a-Si3N4 with chemisorbed MoO2Br (NH2: 4.3 nm⁻², NH: 4.3 nm⁻², formed via N-H* + MoO2Br2 → N-MoO2Br* + HBr), reaction MoO2Br* + H2 → MoHOBr(OH)*, surface cell area 1.16 nm², p = 10 Pa / transition-state theory on rev-vdW-DF2//r²SCAN+rVV10 (remark: not checked against measurements; a lower path may exist; its edge-sharing tetrahedra may be unusually reactive; one patch of a glass that a learned potential made; the precursor's own reaction is doubtful; the product can fall back, so it assumes a further step that takes 1 s; the slab has a lower form; with estimated vibrations) / log10 of the site-normalised net rate (s⁻¹) at 150 °C, parallel reactions not considered: -21.7 / log10 of the site-normalised net rate (s⁻¹) at 250 °C, parallel reactions not considered: -19.8 / log10 of the site-normalised net rate (s⁻¹) at 350 °C, parallel reactions not considered: -18.5 / log10 of the site-normalised net rate (s⁻¹) at 450 °C, parallel reactions not considered: -17.7